First-principles data

ZnGaAlGeN4 (Pc) (temperature: 300, bands: hse06, doping: 19) was studied in r²SCAN's bands fitted to HSE06's (with spin-orbit coupling), where its HSE06+SOC band gap of the bands used (negative for band overlap) equals 3.87 eV.

hexagonal SrNiO3 (temperature: 600, bands: hse06, doping: 21) was studied in r²SCAN's bands fitted to HSE06's (with spin-orbit coupling), where its HSE06+SOC band gap of the bands used (negative for band overlap) equals 3.02 eV.

Within r²SCAN's bands fitted to HSE06's (with spin-orbit coupling), orthorhombic radium strontium lead telluride RaSr2PbTe4 (Pmmm) (temperature: 600, bands: hse06, doping: 21) is found to have a HSE06+SOC band gap of the bands used (negative for band overlap) of 1.75 eV.

Within r²SCAN's bands fitted to HSE06's (with spin-orbit coupling), rhombohedral Ru16Ge7Si9 (R3) (temperature: 600, bands: hse06, doping: 19) is found to have a HSE06+SOC band gap of the bands used (negative for band overlap) of 0.55 eV.

tetragonal potassium copper chloride KCuCl4 (I4/mcm) (temperature: 300, bands: hse06, doping: 19) was studied in r²SCAN's bands fitted to HSE06's (with spin-orbit coupling), where its HSE06+SOC band gap of the bands used (negative for band overlap) equals 1.44 eV.

Within r²SCAN's bands fitted to HSE06's (with spin-orbit coupling), orthorhombic potassium copper oxide KCuO (Cmcm) (temperature: 600, bands: hse06, doping: 21) is found to have a HSE06+SOC band gap of the bands used (negative for band overlap) of 2.38 eV.

Within r²SCAN's bands fitted to HSE06's (with spin-orbit coupling), monoclinic lithium copper oxide LiCuO2 (C2/m) (temperature: 600, bands: hse06, doping: 21) is found to have a HSE06+SOC band gap of the bands used (negative for band overlap) of 2.32 eV.

Ag3CuSi2Te6 (P1) (temperature: 300, bands: hse06, doping: 19) was studied in r²SCAN's bands fitted to HSE06's (with spin-orbit coupling), where its HSE06+SOC band gap of the bands used (negative for band overlap) equals 0.85 eV.

orthorhombic cesium platinum telluride Cs2PtTe2 (Immm) (temperature: 600, bands: hse06, doping: 21) was studied in r²SCAN's bands fitted to HSE06's (with spin-orbit coupling), where its HSE06+SOC band gap of the bands used (negative for band overlap) equals 1.74 eV.

hexagonal radium lead oxide Ra3PbO (P6_3/mmc) (temperature: 300, bands: hse06, doping: 20) was studied in r²SCAN's bands fitted to HSE06's (with spin-orbit coupling), where its HSE06+SOC band gap of the bands used (negative for band overlap) equals 0.10 eV.

Within r²SCAN's bands fitted to HSE06's (with spin-orbit coupling), rhombohedral Sn4TeSe7 (R3m) (temperature: 900, bands: hse06, doping: 19) is found to have a HSE06+SOC band gap of the bands used (negative for band overlap) of 0.47 eV.

rhombohedral nickel platinum phosphide NiPt3P8 (R-3) (temperature: 600, bands: hse06, doping: 21) was studied in r²SCAN's bands fitted to HSE06's (with spin-orbit coupling), where its HSE06+SOC band gap of the bands used (negative for band overlap) equals 0.63 eV.

cubic NiP2 (Pa-3) (temperature: 600, bands: hse06, doping: 21) was studied in r²SCAN's bands fitted to HSE06's (with spin-orbit coupling), where its HSE06+SOC band gap of the bands used (negative for band overlap) equals -0.03 eV.

Within r²SCAN's bands fitted to HSE06's (with spin-orbit coupling), WSi (P-6m2) is found to have a HSE06+SOC band gap of the bands used (negative for band overlap) of -1.03 eV.

P2Se3 (P21/c) (temperature: 600, bands: hse06, doping: 21) was studied in r²SCAN's bands fitted to HSE06's (with spin-orbit coupling), where its HSE06+SOC band gap of the bands used (negative for band overlap) equals 2.47 eV.

Within r²SCAN's bands fitted to HSE06's (with spin-orbit coupling), trigonal As2S3 (P3_1) (temperature: 600, bands: hse06, doping: 21) is found to have a HSE06+SOC band gap of the bands used (negative for band overlap) of 2.08 eV.

Ge2Te3 (P-31m) was studied in r²SCAN's bands fitted to HSE06's (with spin-orbit coupling), where its HSE06+SOC band gap of the bands used (negative for band overlap) equals 0.70 eV.

Within r²SCAN's bands fitted to HSE06's (with spin-orbit coupling), orthorhombic RhPTe (Pbca) (temperature: 600, bands: hse06, doping: 21) is found to have a HSE06+SOC band gap of the bands used (negative for band overlap) of 1.08 eV.

Within r²SCAN's bands fitted to HSE06's (with spin-orbit coupling), delafossite CuBO2 (temperature: 600, bands: hse06, doping: 21) is found to have a HSE06+SOC band gap of the bands used (negative for band overlap) of 2.94 eV.

Within r²SCAN's bands fitted to HSE06's (with spin-orbit coupling), trigonal HfMoTe2Se2 (P-3m1) (temperature: 300, bands: hse06, doping: 20) is found to have a HSE06+SOC band gap of the bands used (negative for band overlap) of 0.02 eV.

orthorhombic actinium bismuth oxide Ac2BiO2 (Cmce) (temperature: 300, bands: hse06, doping: 20) was studied in r²SCAN's bands fitted to HSE06's (with spin-orbit coupling), where its HSE06+SOC band gap of the bands used (negative for band overlap) equals 0.22 eV.